Relaxed structures from a DFT study of Fe in place of Ti paired with a vacancy of O at the 180° domain wall on (100) in tetragonal BaTiO3

They can include metastable forms and reference structures, such as a clean host or a free molecule. Learned potentials proposed many of the starting structures, and made any amorphous part.

The defect with the wall at one place (Ba36FeO107Ti35, charge +1, net moment 5 μB), relaxed in r2SCAN+rVV10:
179
Lattice="8.3186 0 0 0 7.8106 0 -0.0004 0 35.1627" pbc="T T T"
Ba 4.151 0.02 0.009
Ba 8.309 0.019 0.009
O 2.07 1.972 0.005
O 6.23 1.971 0.004
Ba 4.151 3.923 0.009
Ba 8.309 3.924 0.009
O 2.07 5.877 0.009
O 6.229 5.877 0.006
O 2.12 0.019 1.958
O 6.279 0.019 1.957
O 0.109 1.972 1.963
Ti 1.938 1.972 1.96
O 4.269 1.972 1.963
Ti 6.098 1.972 1.961
O 2.12 3.924 1.958
O 6.279 3.924 1.957
O 0.109 5.877 1.964
Ti 1.938 5.877 1.962
O 4.268 5.877 1.964
Ti 6.097 5.878 1.961
Ba 4.093 0.02 3.91
Ba 8.251 0.02 3.909
O 2.118 1.972 3.914
O 6.277 1.971 3.914
Ba 4.093 3.924 3.91
Ba 8.251 3.924 3.909
O 2.119 5.877 3.915
O 6.277 5.877 3.914
O 2.115 0.019 5.867
O 6.274 0.019 5.866
O 0.111 1.972 5.863
Ti 1.934 1.972 5.855
O 4.27 1.972 5.863
Ti 6.093 1.971 5.854
O 2.115 3.925 5.867
O 6.274 3.924 5.866
O 0.111 5.877 5.863
Ti 1.934 5.877 5.85
O 4.27 5.877 5.863
Ti 6.093 5.877 5.855
Ba 4.096 0.02 7.808
Ba 8.253 0.02 7.808
O 2.12 1.972 7.82
O 6.28 1.971 7.819
Ba 4.096 3.924 7.808
Ba 8.253 3.924 7.808
O 2.121 5.877 7.819
O 6.279 5.877 7.82
Ti 6.103 1.973 9.748
Ti 1.943 5.878 9.736
O 2.125 0.018 9.777
O 6.284 0.019 9.776
O 0.113 1.972 9.763
Ti 1.943 1.972 9.75
O 4.273 1.972 9.763
O 2.125 3.925 9.777
O 6.284 3.924 9.776
O 0.115 5.877 9.762
O 4.272 5.877 9.763
Ti 6.101 5.878 9.751
Ba 4.161 0.023 11.71
Ba 8.314 0.021 11.71
O 2.072 1.972 11.732
O 6.234 1.971 11.73
Ba 4.161 3.922 11.71
Ba 8.314 3.924 11.71
O 2.075 5.877 11.727
O 6.234 5.876 11.729
Ti 2.204 5.877 13.621
O 2.022 0.018 13.684
O 6.184 0.019 13.681
Ti 2.202 1.972 13.657
O 4.032 1.972 13.678
Ti 6.364 1.974 13.653
O 8.195 1.972 13.681
O 2.022 3.926 13.684
O 6.184 3.923 13.681
O 4.032 5.877 13.676
Ti 6.366 5.879 13.659
O 8.197 5.877 13.678
Ba 0.036 0.026 15.616
Ba 4.212 0.026 15.611
O 6.176 1.971 15.639
Ba 0.036 3.919 15.616
Ba 4.212 3.918 15.611
O 2.019 5.877 15.631
O 6.183 5.876 15.64
O 2.023 1.972 15.652
Ti 2.203 5.878 17.479
O 2.016 0.015 17.604
O 6.175 0.018 17.594
Ti 2.195 1.973 17.572
O 4.021 1.972 17.596
Ti 6.349 1.973 17.563
O 8.179 1.972 17.586
O 2.016 3.928 17.604
O 6.175 3.924 17.594
O 4.023 5.877 17.576
Ti 6.362 5.878 17.569
O 8.189 5.877 17.586
Ba 0.001 0.044 19.519
Ba 4.216 0.028 19.532
O 6.163 1.971 19.541
Ba 0.002 3.901 19.519
Ba 4.215 3.918 19.532
O 2.012 5.876 19.509
O 1.994 1.971 19.585
O 6.183 5.876 19.556
Ti 2.118 5.877 21.273
O 6.178 0.012 21.483
Ti 2.164 1.972 21.527
O 3.986 1.971 21.497
Ti 6.348 1.973 21.493
O 8.172 1.971 21.491
O 6.178 3.93 21.484
Ti 6.386 5.878 21.512
O 8.254 5.876 21.545
O 1.97 3.988 21.614
O 3.928 5.876 21.553
O 1.969 7.766 21.613
O 1.981 1.97 23.431
O 6.167 1.971 23.434
O 6.175 5.877 23.408
Ba 4.205 0.027 23.459
Ba 8.28 0.053 23.488
Ba 4.206 3.918 23.459
Ba 8.281 3.892 23.489
O 2.007 3.962 25.278
O 4.094 5.877 25.347
O 2.007 7.792 25.279
O 6.168 0.029 25.393
Ti 2.185 1.971 25.395
O 4.013 1.971 25.392
Ti 6.333 1.973 25.439
O 8.168 1.971 25.412
O 6.169 3.913 25.393
Ti 6.293 5.878 25.422
O 8.148 5.877 25.35
Fe 2.197 5.877 25.594
O 2.008 1.972 27.311
O 6.157 1.971 27.348
O 6.176 5.877 27.344
Ba 0.038 0.006 27.351
Ba 4.19 0.013 27.357
Ba 0.037 3.937 27.351
Ba 4.19 3.93 27.357
O 2.021 5.877 27.432
O 2.019 0.025 29.311
O 6.177 0.02 29.296
Ti 2.196 1.972 29.325
O 4.018 1.972 29.3
Ti 6.361 1.971 29.321
O 8.184 1.972 29.294
O 2.019 3.918 29.312
O 6.177 3.923 29.296
O 4.036 5.877 29.331
Ti 6.356 5.877 29.328
O 8.178 5.877 29.317
Ti 2.211 5.877 29.362
Ba 0.041 0.021 31.268
Ba 4.208 0.024 31.271
O 2.019 1.972 31.255
O 6.181 1.971 31.253
Ba 0.041 3.923 31.268
Ba 4.208 3.918 31.271
O 2.014 5.877 31.273
O 6.179 5.877 31.26
O 2.019 0.02 33.218
O 6.179 0.02 33.215
Ti 2.2 1.971 33.223
O 4.03 1.972 33.213
Ti 6.361 1.972 33.224
O 8.19 1.972 33.212
O 2.019 3.924 33.218
O 6.179 3.923 33.215
Ti 2.202 5.876 33.233
O 4.031 5.877 33.215
Ti 6.36 5.878 33.223
O 8.188 5.877 33.215

The defect with the wall at one place (Ba36FeO107Ti35, charge +1, net moment 5 μB), relaxed in r2SCAN+rVV10:
179
Lattice="8.3186 0 0 0 7.8106 0 -0.0004 0 35.1627" pbc="T T T"
O 2.056 1.97 0.01
O 6.213 1.97 0.006
O 2.053 5.875 0.005
O 6.213 5.875 0.006
Ti 1.926 1.971 1.933
Ti 6.083 1.97 1.929
Ti 1.924 5.876 1.898
Ti 6.081 5.876 1.935
O 2.106 0.016 1.962
O 6.263 0.018 1.958
O 0.096 1.97 1.955
O 4.252 1.97 1.957
O 2.106 3.924 1.962
O 6.263 3.922 1.958
O 0.096 5.875 1.953
O 4.25 5.875 1.955
Ba 4.092 0.024 3.892
Ba 8.235 0.024 3.887
O 2.106 1.97 3.93
O 6.271 1.97 3.916
Ba 4.092 3.917 3.892
Ba 8.235 3.916 3.887
O 2.109 5.875 3.908
O 6.264 5.875 3.917
Ti 1.933 1.969 5.847
Ti 6.098 1.97 5.838
Ti 1.926 5.875 5.756
Ti 6.085 5.875 5.845
O 2.113 0.014 5.882
O 6.272 0.017 5.871
O 0.108 1.97 5.873
O 4.268 1.97 5.863
O 2.113 3.927 5.882
O 6.272 3.923 5.871
O 0.106 5.876 5.852
O 4.258 5.876 5.863
Ba 4.128 0.042 7.796
Ba 8.232 0.026 7.808
O 6.284 1.97 7.818
Ba 4.128 3.898 7.796
Ba 8.232 3.915 7.808
O 2.114 5.876 7.786
O 6.264 5.876 7.833
O 2.135 1.97 7.863
Ti 2.011 5.876 9.55
O 6.269 0.011 9.76
O 0.141 1.97 9.773
Ti 1.964 1.971 9.802
O 4.276 1.97 9.768
Ti 6.099 1.969 9.769
O 6.269 3.93 9.76
O 0.2 5.875 9.829
O 4.193 5.875 9.821
Ti 6.062 5.874 9.788
O 2.159 3.986 9.891
O 2.16 7.764 9.891
Ba 8.242 0.025 11.736
O 2.148 1.97 11.709
O 6.281 1.97 11.711
Ba 8.242 3.915 11.736
O 6.273 5.876 11.685
Ba 4.167 0.051 11.765
Ba 4.167 3.889 11.765
O 2.122 3.961 13.555
O 0.035 5.876 13.624
O 4.3 5.876 13.627
O 2.122 7.791 13.556
O 6.279 0.028 13.67
O 0.116 1.97 13.668
Ti 1.944 1.97 13.67
O 4.28 1.97 13.688
Ti 6.115 1.97 13.716
O 6.28 3.912 13.67
Ti 6.155 5.876 13.698
Fe 1.93 5.875 13.871
Ba 4.091 0.005 15.627
Ba 8.257 0.012 15.634
O 2.121 1.97 15.588
O 6.291 1.97 15.626
Ba 4.091 3.936 15.627
Ba 8.257 3.928 15.634
O 6.272 5.875 15.622
O 2.108 5.875 15.709
O 2.11 0.023 17.589
O 6.271 0.018 17.574
O 0.111 1.97 17.577
Ti 1.933 1.971 17.601
O 4.263 1.97 17.571
Ti 6.086 1.971 17.597
O 2.11 3.916 17.589
O 6.271 3.922 17.574
O 0.093 5.875 17.608
Ti 1.918 5.876 17.639
O 4.27 5.875 17.593
Ti 6.091 5.876 17.604
Ba 4.088 0.02 19.544
Ba 8.24 0.024 19.548
O 2.11 1.97 19.533
O 6.266 1.97 19.53
Ba 4.088 3.921 19.544
Ba 8.24 3.917 19.548
O 6.268 5.875 19.537
O 2.115 5.875 19.55
O 2.11 0.018 21.495
O 6.269 0.018 21.492
O 0.1 1.97 21.489
Ti 1.93 1.97 21.499
O 4.258 1.97 21.489
Ti 6.087 1.971 21.5
O 2.11 3.922 21.495
O 6.269 3.922 21.492
O 0.099 5.875 21.491
Ti 1.927 5.876 21.509
O 4.26 5.876 21.492
Ti 6.088 5.876 21.498
Ba 4.14 0.018 23.448
Ba 8.297 0.019 23.448
O 2.06 1.97 23.445
O 6.218 1.97 23.444
Ba 4.14 3.923 23.448
Ba 8.297 3.922 23.448
O 2.06 5.875 23.448
O 6.22 5.875 23.446
O 2.01 0.017 25.398
O 6.169 0.017 25.397
Ti 2.192 1.971 25.399
O 4.021 1.97 25.403
Ti 6.35 1.971 25.4
O 8.179 1.97 25.403
O 2.01 3.923 25.398
O 6.169 3.922 25.397
Ti 2.192 5.876 25.401
O 4.02 5.875 25.404
Ti 6.351 5.876 25.399
O 8.18 5.875 25.404
Ba 0.036 0.018 27.349
Ba 4.197 0.018 27.349
Ba 0.036 3.923 27.349
Ba 4.197 3.923 27.349
O 2.011 1.97 27.354
O 6.17 1.97 27.353
O 2.01 5.875 27.355
O 6.17 5.875 27.354
O 2.014 0.017 29.307
O 6.173 0.018 29.306
Ti 2.194 1.971 29.293
O 4.018 1.97 29.302
Ti 6.354 1.971 29.293
O 8.178 1.97 29.302
O 2.014 3.923 29.307
O 6.173 3.922 29.306
Ti 2.194 5.876 29.288
O 4.017 5.875 29.302
Ti 6.355 5.876 29.294
O 8.178 5.875 29.303
Ba 0.032 0.019 31.247
Ba 4.194 0.018 31.247
Ba 0.032 3.922 31.247
Ba 4.194 3.922 31.247
O 2.008 1.97 31.261
O 6.167 1.97 31.259
O 2.007 5.875 31.26
O 6.167 5.875 31.259
O 2.002 0.017 33.218
O 6.162 0.018 33.216
Ti 2.185 1.97 33.189
O 4.015 1.97 33.203
Ti 6.344 1.971 33.187
O 8.174 1.97 33.203
O 2.002 3.923 33.218
O 6.162 3.922 33.216
Ti 2.185 5.876 33.175
O 4.013 5.875 33.201
Ti 6.345 5.876 33.191
O 8.175 5.875 33.203
Ba 4.133 0.019 35.149
Ba 8.286 0.021 35.149
Ba 4.133 3.922 35.149
Ba 8.286 3.92 35.149

The defect with the wall at one place (Ba36FeO107Ti35, charge +1, net moment 5 μB), relaxed in r2SCAN+rVV10:
179
Lattice="8.3186 0 0 0 7.8106 0 -0.0004 0 35.1627" pbc="T T T"
O 2.063 1.972 0.005
O 6.222 1.972 0.004
O 2.062 5.877 0.004
O 6.222 5.877 0.004
Ti 1.93 1.972 1.936
Ti 6.088 1.972 1.935
Ti 1.929 5.878 1.922
Ti 6.088 5.878 1.938
O 2.111 0.018 1.957
O 6.269 0.019 1.956
O 0.1 1.972 1.955
O 4.258 1.972 1.955
O 2.111 3.925 1.957
O 6.269 3.924 1.956
O 0.101 5.877 1.954
O 4.258 5.877 1.955
Ba 4.088 0.021 3.893
Ba 8.241 0.022 3.892
O 2.11 1.972 3.917
O 6.269 1.972 3.913
Ba 4.088 3.923 3.893
Ba 8.241 3.922 3.892
O 2.111 5.877 3.913
O 6.269 5.877 3.914
Ti 1.93 1.972 5.836
Ti 6.086 1.972 5.833
Ti 1.929 5.877 5.802
Ti 6.086 5.877 5.839
O 2.11 0.018 5.87
O 6.267 0.02 5.866
O 0.105 1.972 5.858
O 4.261 1.972 5.857
O 2.11 3.926 5.871
O 6.267 3.924 5.866
O 0.106 5.877 5.855
O 4.261 5.877 5.857
Ba 4.099 0.025 7.797
Ba 8.241 0.026 7.793
O 2.114 1.972 7.832
O 6.268 1.972 7.821
Ba 4.099 3.918 7.797
Ba 8.241 3.918 7.793
O 2.121 5.877 7.813
O 6.273 5.877 7.823
Ti 1.945 1.971 9.748
Ti 6.093 1.972 9.744
Ti 1.944 5.877 9.659
O 2.126 0.017 9.79
O 6.277 0.02 9.778
O 0.11 1.972 9.764
O 4.259 1.972 9.772
O 2.126 3.928 9.79
O 6.277 3.923 9.778
O 0.119 5.877 9.756
O 4.265 5.877 9.768
Ti 6.093 5.877 9.751
Ba 4.179 0.035 11.723
Ba 8.285 0.04 11.696
O 6.224 1.971 11.725
Ba 4.179 3.91 11.723
Ba 8.285 3.904 11.696
O 2.096 5.878 11.694
O 6.245 5.877 11.74
O 2.05 1.972 11.773
Ti 2.131 5.878 13.459
O 6.189 0.012 13.667
Ti 2.176 1.973 13.712
O 4.005 1.972 13.689
Ti 6.362 1.973 13.68
O 8.189 1.972 13.68
O 6.189 3.931 13.667
Ti 6.398 5.878 13.699
O 8.273 5.877 13.728
O 1.984 3.986 13.796
O 3.943 5.877 13.752
O 1.984 7.768 13.797
Ba 4.22 0.028 15.647
O 1.995 1.973 15.621
O 6.184 1.972 15.622
Ba 4.219 3.916 15.647
O 6.194 5.877 15.595
Ba 8.296 0.052 15.675
Ba 8.296 3.892 15.675
O 2.02 3.963 17.467
O 4.107 5.878 17.534
O 8.16 5.878 17.54
O 2.02 7.793 17.467
O 6.181 0.03 17.581
Ti 2.197 1.971 17.581
O 4.025 1.972 17.58
Ti 6.347 1.973 17.627
O 8.181 1.972 17.6
O 6.182 3.913 17.581
Ti 6.306 5.878 17.609
Fe 2.211 5.877 17.782
Ba 0.049 0.006 19.538
Ba 4.201 0.014 19.544
O 2.019 1.972 19.5
O 6.169 1.972 19.537
Ba 0.049 3.938 19.538
Ba 4.201 3.93 19.544
O 6.186 5.877 19.533
O 2.032 5.878 19.62
O 2.028 0.026 21.5
O 6.186 0.02 21.485
Ti 2.205 1.972 21.512
O 4.027 1.972 21.489
Ti 6.37 1.972 21.508
O 8.193 1.972 21.483
O 2.028 3.919 21.5
O 6.186 3.924 21.485
Ti 2.22 5.877 21.55
O 4.045 5.877 21.52
Ti 6.364 5.877 21.515
O 8.187 5.877 21.505
O 2.025 1.972 23.444
O 6.187 1.972 23.441
O 6.185 5.877 23.448
Ba 0.049 0.021 23.455
Ba 4.215 0.025 23.458
Ba 0.049 3.923 23.455
Ba 4.215 3.919 23.458
O 2.019 5.877 23.462
O 2.03 0.02 25.402
O 6.189 0.02 25.4
Ti 2.209 1.972 25.409
O 4.033 1.972 25.403
Ti 6.37 1.972 25.41
O 8.194 1.972 25.402
O 2.03 3.924 25.402
O 6.189 3.923 25.4
Ti 2.211 5.878 25.419
O 4.034 5.877 25.405
Ti 6.369 5.878 25.409
O 8.192 5.877 25.405
Ba 0.05 0.02 27.356
Ba 4.21 0.021 27.356
O 2.023 1.972 27.353
O 6.183 1.972 27.351
Ba 0.05 3.924 27.356
Ba 4.21 3.924 27.356
O 2.022 5.877 27.356
O 6.181 5.877 27.353
O 2.026 0.019 29.306
O 6.186 0.02 29.306
Ti 2.207 1.972 29.303
O 4.03 1.972 29.305
Ti 6.367 1.972 29.304
O 8.19 1.972 29.305
O 2.026 3.925 29.306
O 6.186 3.924 29.306
Ti 2.207 5.877 29.304
O 4.03 5.877 29.306
Ti 6.366 5.877 29.303
O 8.19 5.877 29.305
Ba 0.044 0.02 31.254
Ba 4.205 0.02 31.253
O 2.019 1.972 31.258
O 6.179 1.972 31.258
Ba 0.044 3.924 31.254
Ba 4.205 3.924 31.253
O 2.018 5.877 31.259
O 6.178 5.877 31.258
O 2.014 0.019 33.215
O 6.173 0.019 33.215
Ti 2.196 1.971 33.197
O 4.025 1.972 33.205
Ti 6.355 1.972 33.196
O 8.184 1.972 33.205
O 2.014 3.925 33.215
O 6.173 3.924 33.215
Ti 2.196 5.877 33.192
O 4.024 5.877 33.204
Ti 6.356 5.878 33.198
O 8.185 5.877 33.205
Ba 4.141 0.02 35.154
Ba 8.297 0.021 35.154
Ba 4.141 3.924 35.154
Ba 8.297 3.924 35.154

The defect with the wall at one place (Ba36FeO107Ti35, charge +1, net moment 5 μB), relaxed in r2SCAN+rVV10:
179
Lattice="8.3186 0 0 0 7.8106 0 -0.0004 0 35.1627" pbc="T T T"
O 2.059 1.972 0.005
O 6.218 1.972 0.004
O 2.058 5.877 0.004
O 6.218 5.877 0.004
Ti 1.926 1.972 1.937
Ti 6.084 1.973 1.935
Ti 1.925 5.878 1.923
Ti 6.083 5.878 1.938
O 2.106 0.018 1.957
O 6.265 0.019 1.956
O 0.096 1.972 1.955
O 4.254 1.972 1.955
O 2.106 3.925 1.957
O 6.265 3.924 1.956
O 0.097 5.877 1.954
O 4.253 5.877 1.955
Ba 4.083 0.021 3.894
Ba 8.236 0.022 3.892
O 2.105 1.972 3.917
O 6.263 1.972 3.914
Ba 4.083 3.923 3.894
Ba 8.236 3.922 3.892
O 2.105 5.877 3.913
O 6.263 5.877 3.914
Ti 1.923 1.972 5.838
Ti 6.081 1.972 5.834
Ti 1.921 5.877 5.803
Ti 6.079 5.877 5.839
O 2.103 0.018 5.87
O 6.26 0.02 5.866
O 0.099 1.972 5.857
O 4.256 1.972 5.86
O 2.103 3.926 5.87
O 6.26 3.924 5.866
O 0.099 5.877 5.854
O 4.254 5.877 5.858
Ba 4.09 0.026 7.797
Ba 8.234 0.026 7.792
O 2.104 1.972 7.834
O 6.272 1.972 7.821
Ba 4.09 3.918 7.797
Ba 8.234 3.918 7.792
O 2.11 5.878 7.813
O 6.264 5.877 7.823
Ti 6.095 1.972 9.742
Ti 1.922 5.877 9.66
Ti 6.082 5.878 9.749
O 2.109 0.016 9.786
O 6.268 0.019 9.777
O 0.102 1.972 9.779
Ti 1.928 1.972 9.753
O 4.265 1.972 9.765
O 2.108 3.929 9.786
O 6.268 3.925 9.777
O 0.102 5.877 9.755
O 4.255 5.877 9.769
Ba 4.121 0.045 11.699
Ba 8.225 0.027 11.714
O 6.272 1.972 11.724
Ba 4.121 3.899 11.699
Ba 8.225 3.918 11.714
O 2.104 5.878 11.692
O 6.261 5.877 11.741
O 2.126 1.973 11.764
Ti 2.014 5.878 13.456
O 6.262 0.013 13.669
O 0.128 1.973 13.671
Ti 1.957 1.973 13.707
O 4.261 1.972 13.672
Ti 6.085 1.972 13.672
O 6.262 3.931 13.669
O 4.183 5.877 13.715
Ti 6.049 5.878 13.694
O 2.156 3.986 13.796
O 0.202 5.878 13.753
O 2.156 7.769 13.797
Ba 8.265 0.035 15.632
O 2.074 1.973 15.613
O 6.234 1.971 15.621
Ba 8.265 3.909 15.633
O 6.221 5.877 15.596
Ba 4.187 0.05 15.683
Ba 4.187 3.894 15.683
O 2.01 3.961 17.462
O 4.096 5.877 17.522
O 8.168 5.878 17.544
O 2.01 7.795 17.462
O 6.191 0.031 17.579
Ti 2.183 1.971 17.586
O 4.023 1.972 17.596
Ti 6.372 1.973 17.624
O 8.205 1.972 17.591
O 6.191 3.912 17.579
Ti 6.318 5.878 17.605
Fe 2.196 5.877 17.779
Ba 0.051 0.006 19.538
Ba 4.205 0.014 19.542
O 2.017 1.972 19.503
O 6.186 1.971 19.534
Ba 0.051 3.938 19.538
Ba 4.205 3.929 19.542
O 6.186 5.877 19.529
O 2.036 5.878 19.619
O 2.032 0.025 21.5
O 6.188 0.02 21.483
Ti 2.208 1.971 21.512
O 4.03 1.972 21.485
Ti 6.374 1.972 21.507
O 8.197 1.972 21.486
O 2.032 3.919 21.5
O 6.188 3.923 21.483
Ti 2.224 5.877 21.549
O 4.048 5.877 21.519
Ti 6.366 5.877 21.514
O 8.188 5.877 21.504
O 2.029 1.972 23.444
O 6.189 1.972 23.441
O 6.187 5.877 23.447
Ba 0.051 0.021 23.455
Ba 4.217 0.025 23.458
Ba 0.051 3.923 23.455
Ba 4.217 3.918 23.458
O 2.021 5.877 23.461
O 2.031 0.019 25.402
O 6.19 0.02 25.399
Ti 2.21 1.972 25.409
O 4.035 1.972 25.403
Ti 6.372 1.972 25.41
O 8.195 1.972 25.401
O 2.031 3.924 25.402
O 6.19 3.923 25.399
Ti 2.213 5.878 25.419
O 4.035 5.877 25.404
Ti 6.37 5.878 25.409
O 8.193 5.877 25.405
Ba 0.05 0.02 27.355
Ba 4.211 0.021 27.356
O 2.023 1.972 27.352
O 6.184 1.972 27.351
Ba 0.05 3.924 27.355
Ba 4.211 3.924 27.356
O 2.022 5.877 27.355
O 6.182 5.877 27.353
O 2.025 0.019 29.306
O 6.185 0.02 29.305
Ti 2.206 1.972 29.303
O 4.03 1.972 29.305
Ti 6.366 1.972 29.303
O 8.189 1.972 29.305
O 2.026 3.925 29.306
O 6.185 3.924 29.305
Ti 2.206 5.878 29.304
O 4.029 5.877 29.305
Ti 6.366 5.877 29.303
O 8.189 5.877 29.305
Ba 0.042 0.02 31.254
Ba 4.203 0.02 31.253
O 2.018 1.972 31.258
O 6.177 1.972 31.257
Ba 0.042 3.924 31.254
Ba 4.203 3.924 31.253
O 2.017 5.877 31.258
O 6.177 5.877 31.258
O 2.011 0.019 33.215
O 6.17 0.019 33.215
Ti 2.193 1.971 33.197
O 4.022 1.972 33.205
Ti 6.352 1.972 33.196
O 8.181 1.972 33.205
O 2.011 3.925 33.215
O 6.17 3.924 33.215
Ti 2.193 5.877 33.193
O 4.021 5.877 33.204
Ti 6.353 5.878 33.198
O 8.182 5.877 33.205
Ba 4.137 0.02 35.154
Ba 8.293 0.021 35.154
Ba 4.137 3.924 35.154
Ba 8.293 3.924 35.154

The defect with the wall at one place (Ba36FeO107Ti35, charge +1, net moment 5 μB), relaxed in r2SCAN+rVV10:
179
Lattice="8.3186 0 0 0 7.8106 0 -0.0004 0 35.1627" pbc="T T T"
O 2.058 1.972 0.006
O 6.217 1.972 0.004
O 2.058 5.877 0.005
O 6.217 5.877 0.004
Ti 1.927 1.972 1.938
Ti 6.084 1.972 1.936
Ti 1.926 5.878 1.924
Ti 6.084 5.878 1.94
O 2.107 0.018 1.958
O 6.265 0.019 1.956
O 0.097 1.972 1.956
O 4.255 1.972 1.956
O 2.107 3.925 1.958
O 6.265 3.924 1.956
O 0.097 5.877 1.955
O 4.254 5.877 1.956
Ba 4.085 0.021 3.895
Ba 8.238 0.021 3.893
O 2.107 1.972 3.917
O 6.265 1.972 3.914
Ba 4.085 3.923 3.895
Ba 8.238 3.923 3.893
O 2.108 5.877 3.913
O 6.265 5.877 3.914
Ti 1.927 1.972 5.839
Ti 6.084 1.972 5.835
Ti 1.925 5.877 5.804
Ti 6.081 5.877 5.841
O 2.107 0.018 5.87
O 6.263 0.02 5.866
O 0.102 1.972 5.858
O 4.259 1.972 5.86
O 2.107 3.926 5.87
O 6.263 3.924 5.866
O 0.102 5.877 5.855
O 4.257 5.877 5.858
Ba 4.095 0.025 7.797
Ba 8.238 0.026 7.793
O 2.11 1.972 7.834
O 6.276 1.972 7.82
Ba 4.095 3.918 7.797
Ba 8.238 3.918 7.793
O 2.114 5.878 7.812
O 6.269 5.877 7.822
Ti 6.1 1.972 9.744
Ti 1.927 5.877 9.66
O 2.115 0.016 9.786
O 6.273 0.019 9.775
O 0.109 1.972 9.777
Ti 1.935 1.971 9.752
O 4.27 1.972 9.767
O 2.114 3.929 9.786
O 6.273 3.925 9.775
O 0.108 5.877 9.756
O 4.26 5.877 9.768
Ti 6.087 5.878 9.751
Ba 4.127 0.044 11.7
Ba 8.231 0.028 11.713
O 6.283 1.972 11.722
Ba 4.128 3.901 11.7
Ba 8.231 3.916 11.713
O 2.114 5.878 11.69
O 6.265 5.877 11.738
O 2.135 1.972 11.767
Ti 2.009 5.878 13.454
O 6.267 0.012 13.665
O 0.14 1.972 13.678
Ti 1.962 1.973 13.707
O 4.273 1.972 13.673
Ti 6.096 1.972 13.674
O 6.267 3.931 13.665
O 0.2 5.877 13.735
O 4.191 5.877 13.724
Ti 6.059 5.877 13.694
O 2.158 3.987 13.796
O 2.158 7.767 13.796
Ba 8.238 0.028 15.641
O 2.142 1.972 15.614
O 6.276 1.971 15.615
Ba 8.238 3.916 15.641
O 6.267 5.877 15.589
Ba 4.163 0.052 15.671
Ba 4.163 3.893 15.671
O 2.117 3.963 17.465
O 0.024 5.877 17.526
O 4.292 5.877 17.532
O 2.117 7.792 17.465
O 6.278 0.03 17.578
O 0.109 1.972 17.572
Ti 1.943 1.972 17.576
O 4.271 1.972 17.589
Ti 6.113 1.973 17.621
O 6.278 3.913 17.578
Ti 6.157 5.878 17.605
Fe 1.931 5.877 17.776
Ba 4.142 0.006 19.535
Ba 8.306 0.016 19.542
O 2.076 1.972 19.496
O 6.23 1.971 19.533
Ba 4.141 3.938 19.535
Ba 8.305 3.928 19.542
O 6.22 5.877 19.529
O 2.026 5.878 19.618
O 2.016 0.028 21.497
O 6.17 0.019 21.481
Ti 2.201 1.972 21.512
O 4.028 1.972 21.487
Ti 6.356 1.972 21.512
O 8.186 1.972 21.493
O 2.016 3.917 21.497
O 6.17 3.924 21.481
Ti 2.197 5.877 21.55
O 4.027 5.877 21.513
Ti 6.352 5.878 21.517
O 8.176 5.877 21.513
O 2.024 1.972 23.444
O 6.178 1.972 23.443
O 6.173 5.877 23.448
Ba 0.04 0.023 23.457
Ba 4.205 0.023 23.457
Ba 0.04 3.921 23.457
Ba 4.205 3.921 23.457
O 2.009 5.877 23.46
O 2.022 0.019 25.402
O 6.181 0.02 25.399
Ti 2.203 1.972 25.411
O 4.027 1.972 25.404
Ti 6.362 1.972 25.412
O 8.185 1.972 25.402
O 2.022 3.924 25.402
O 6.181 3.923 25.399
Ti 2.203 5.878 25.421
O 4.025 5.877 25.406
Ti 6.361 5.878 25.411
O 8.183 5.877 25.405
Ba 0.042 0.02 27.357
Ba 4.203 0.02 27.357
O 2.016 1.972 27.353
O 6.176 1.972 27.352
Ba 0.042 3.924 27.357
Ba 4.203 3.924 27.357
O 2.014 5.877 27.355
O 6.174 5.877 27.354
O 2.02 0.019 29.307
O 6.179 0.02 29.306
Ti 2.2 1.972 29.305
O 4.024 1.972 29.306
Ti 6.36 1.972 29.305
O 8.183 1.972 29.306
O 2.02 3.925 29.307
O 6.179 3.924 29.306
Ti 2.2 5.877 29.306
O 4.023 5.877 29.306
Ti 6.36 5.877 29.305
O 8.183 5.877 29.306
Ba 0.038 0.02 31.255
Ba 4.199 0.02 31.255
O 2.014 1.972 31.259
O 6.173 1.972 31.258
Ba 0.038 3.924 31.255
Ba 4.199 3.924 31.255
O 2.013 5.877 31.259
O 6.173 5.877 31.258
O 2.009 0.019 33.215
O 6.168 0.019 33.215
Ti 2.191 1.972 33.199
O 4.02 1.972 33.205
Ti 6.35 1.972 33.198
O 8.179 1.972 33.205
O 2.009 3.925 33.215
O 6.168 3.924 33.215
Ti 2.191 5.877 33.194
O 4.019 5.877 33.205
Ti 6.351 5.878 33.2
O 8.18 5.877 33.206
Ba 4.136 0.02 35.155
Ba 8.293 0.021 35.155
Ba 4.136 3.925 35.155
Ba 8.293 3.924 35.155
